Within r2SCAN, Ni14RhGe in Amm2 is found to have an E_f of -0.03 eV per atom.